Computed values

Zr2WSe7 (P1) by r2SCAN+rVV10 => formation energy -1.10 eV/atom
Nd<sub>2</sub>Cu<sub>4</sub>PdO<sub>8</sub> (P4/mmm) by r²SCAN => formation energy -1.46 eV/atom
AgCuPdO<sub>2</sub> (C2/m) by r²SCAN => formation energy -0.51 eV/atom
Al<sub>4</sub>Ge<sub>3</sub> (Imm2) by r²SCAN => formation energy 0.05 eV/atom
BCN (P2/m) by r²SCAN => formation energy -0.68 eV/atom
W<sub>2</sub>S<sub>5</sub> (Amm2) by r2SCAN+rVV10 => formation energy -0.61 eV/atom
RuIrSn<sub>6</sub> (P-1) by r²SCAN => formation energy -0.14 eV/atom
Hf<sub>4</sub>S<sub>5</sub> (Pmn2<sub>1</sub>) by r2SCAN+rVV10 => formation energy -1.74 eV/atom
Zn2In2NbN5 (P21) by r²SCAN => formation energy -0.40 eV/atom
NbVMn<sub>4</sub> (P1) by r²SCAN => formation energy 0.04 eV/atom
O'3-NaNiO<sub>2</sub> by r2SCAN+U => formation energy -1.36 eV/atom
MgCr2C (P63/mmc) by GGA-PBEsol => formation energy 0.03 eV/atom
Sc<sub>3</sub>BSe<sub>6</sub> (Pnma) by r2SCAN+rVV10 => formation energy -1.46 eV/atom
CoHfSnO6 (P-31c) by r2SCAN+U+rVV10 => formation energy -2.15 eV/atom
HfSn<sub>3</sub> (Pmmm) by r²SCAN => formation energy -0.15 eV/atom
ThFeSi (I41md) by r²SCAN => formation energy -0.44 eV/atom
RuCuZn<sub>2</sub> (I4/mmm) by r²SCAN => formation energy -0.07 eV/atom
CrFeAl (P4/nmm) by r²SCAN => formation energy -0.16 eV/atom
Ti<sub>7</sub>Ga (Fm-3m) by r²SCAN => formation energy -0.08 eV/atom
Ru<sub>2</sub>VO<sub>6</sub> (P4<sub>2</sub>/mnm) by r2SCAN+U => formation energy -1.66 eV/atom
YGe2N3 (Cmce) by r²SCAN => formation energy -0.73 eV/atom
SnIr2O6 (Pmma) by r2SCAN+rVV10 => formation energy -1.29 eV/atom
Mg<sub>7</sub>VO<sub>8</sub> (P4/mmm) by r2SCAN+U => formation energy -2.93 eV/atom
Ru2O5 (Pbcm) by r²SCAN => formation energy -1.03 eV/atom